Simulation summary

DFT-LDA run on CaAuAl in P-62m, on the lattice of CaCuAl finished: density of states N(E) averaged over approximately E_F ± 0.2 eV = 0.572 states/eV per atom
SOGGA11 run on InNbTi2 in P4/mmm finished: softest optical mode frequency at q = 0 (negative if unstable) = 120.5 cm-1
rVV10 run on Nb2Se in P4/nmm finished: density of states N(E) averaged over approximately E_F ± 0.4 eV = 0.629 states/eV per atom
BEEF-vdW run on cubic inverse perovskite Ca3GeO, -0.75% uniaxial strain along [001] (remark: without LO-TO splitting) finished: ω_max(Γ) = 336 cm-1
r2SCAN meta-GGA run on GeSi3 in R-3, -0.5% uniaxial strain along [0001] finished: average volume per atom = 19 Å³ per atom
HSE06 hybrid DFT run on MgAu3B in Pm-3m finished: calculated band-gap energy = 0.0 eV
DFT-LDA run on CdZr4 in I4/mmm (remark: doubtful: it includes the strain energy of another functional's geometry) finished: E_form = -0.1 eV/atom
DFT (PBEsol) run on RbCsTeF6 in P3, +0.5% biaxial strain in the (0001) plane finished: calculated lowest direct bandgap = 4.565 eV
HSE06 hybrid DFT run on NiSiP in F-43m finished: density of states N(E) averaged over approximately E_F ± 0.2 eV = 0.380 states/eV per atom, average electron speed at the Fermi level = 7.980 10⁵ m/s
HSE06 hybrid DFT run on NbCoSi in F-43m finished: m_e* = 0.23 m_0
r2SCAN0 run on Tl3Y3S3TeSe2 in Cm finished: average volume per atom = 29 Å³ per atom
DFT (PBEsol) run on PtNiCl6 in R-3 finished: E_form = -0.5 eV/atom